| Formula | Symmetry | System | Functional | Remark | Isotropic HFCC of magnesium-25 [MHz] | Axial component b of the ²⁵Mg hyperfine tensor (A$_{∥}$ = A$_{iso}$ + 2b) [MHz] |
|---|---|---|---|---|---|---|
| rock-salt magnesia | - | Ga$_\text{Mg}$–Ga$_\text{Mg}$, charge +1, spin 1/2, about C2v symmetry, nucleus: Mg with 6 O at 2.05 to 2.13 Å, 4.32 Å from the atom with the most spin, mean of 2 alike | r2SCAN on HSE06 geometries | this charge is never the stable one; the isotropic part lacks core polarization | -6.95 | -0.30 |
| corundum (aluminium oxide) | - | C$_\text{Al}$–Mg$_\text{Al}$, charge +1, spin 1/2, about C1 symmetry, nucleus: Mg with 6 O at 1.94 to 2.27 Å, part of the defect, 1.96 Å from the atom with the most spin | r2SCAN on HSE06 geometries | the isotropic part lacks core polarization | 2.78 | -0.28 |
| monoclinic hafnium dioxide | No. 14 | Mg$_\text{Hf}$–Zr$_\text{Hf}$, charge -1, spin 1/2, about C1 symmetry, nucleus: Mg with 6 O at 2.02 to 2.24 Å, part of the defect, 2.17 Å from the atom with the most spin | DD-PBE0 on HSE06 geometries | this charge is never the stable one; the isotropic part lacks core polarization | 1.94 | -0.25 |